Within r²SCAN+rVV10, the reaction La-O + HBr → La-Br + H-O of one molecule with one La-O bond in LaAlO3 in the amorphous state (at one 2.79 Å bond picked for a low transition state, with the attacked La bonded to 6 O, and the leaving O to 4 La at angles of 87°, 127° and 130° to the bond, in the product) (remark: a learned potential made the glass; other bonds change too; the molecule falls apart with no barrier; the attacked bond doesn't fully break) is found to have a partial charge of the attacked lanthanum from Bader analysis of 2.10 e, a partial charge (Bader) on the leaving O of -1.39 e, an atoms-in-molecules (AIM) net charge of the molecule's bromine of -0.70 e and a net Bader charge on the transferring H of 0.59 e.